DFT results

| compound | space group | functional | hole mass (harmonic mean over directions) [m_e] |
|---|---|---|---|
| Al2Sn3SiO11 | P1 | optB88-vdW | 2.757 |